Calculated properties

## free-standing (001) slab of tetragonal (P42/nmc) ZrO2 with 6 cation layers, indexed on a 3.6 × 3.6 × 5.2 Å cell, with 2 × (O replaced by 2 F) on each face per 26 Å² cell
r2SCAN+rVV10 results
remark: not checked against measurements; the bare film is only metastable; it may have no barrier to the lower form; only metastable
ΔE_rxn per O exchanged for 2 F (clean-slab reference, HF consumed, H2O formed, negative if favored): -2.036 eV
ionization energy shift with respect to the bare film (referenced to the bulk band edge, average of both faces): 0.59 eV

## isolated slab with 6 metal-atom layers built from bulk ferroelectric Pca21 Hf0.5Zr0.5O2 in the (101) orientation, polar axis c, Hf and Zr in alternate planes, with 3 H2O taken up on each face and 1 × (H⁺ taken off on the positive face and H⁺ added on the negative face) per 37 Å² cell
r2SCAN+rVV10 results
remark: not checked against measurements; the bare film is only metastable
H2O uptake energy per cell with respect to the clean slab (negative values favor uptake): -10.315 eV